## alpha-Al2O3 (#167), point defect Pd_Al, charge -2, spin 1/2, about C1 symmetry, nucleus: O with 3 Al at 1.80 to 1.92 Å and 1 Pd at 2.30 Å, 2.3 Å from the atom with the most spin
HSE06 results
remark: the sign means little, as η is near 1
¹⁷O nuclear quadrupole coupling e²Qq/h: 2.21 MHz
η_Q: 0.90

## o-HfO2 (#29), Si_Hf–Si_Hf complex, charge -1, spin 1/2, about C1 symmetry, nucleus: O with 1 Si at 1.67 Å and 2 Hf at 2.05 to 2.24 Å, 1.67 Å from the atom with the most spin
r²SCAN on HSE06 geometries results
remark: this charge is never the stable one; the electron may be partly the host's own; the sign means little, as η is near 1
¹⁷O nuclear quadrupole coupling e²Qq/h: 3.42 MHz